First-principles data

Crystal	System	Method	Result
aqueous [Co(C2H4NO2)(OH)(H2O)3]⁺	octahedral, singlet, ligand bound by 1 amine N and 1 carboxyl O; ligand, in any protonation state: glycinate	B3LYP-D4/C-PCM with 12 explicit outer waters	mean cobalt–carboxyl oxygen bond length 1.885 Å; mean coordination bond length ⟨Co–N(amine)⟩ 1.923 Å; mean Co–O(hydroxo) distance 1.883 Å; average Co–OH₂ bond length 1.967 Å; H-bond count with outer waters (solute as donor) 8; number of hydrogen bonds donated to the solute by outer-shell water molecules 4
[Co(C10H12N2O8)(OH)]3- in aqueous media	octahedral, quartet, ligand bound by 2 amine N and 3 carboxyl O; ligand, in any protonation state: ethylenediaminetetraacetate	B3LYP-D4/C-PCM with 12 explicit outer waters	mean cobalt–carboxyl oxygen bond length 2.158 Å; mean coordination bond length ⟨Co–N(amine)⟩ 2.216 Å; mean Co–O(hydroxo) distance 2.004 Å; H-bond count with outer waters (solute as donor) 0.00; number of hydrogen bonds donated to the solute by outer-shell water molecules 13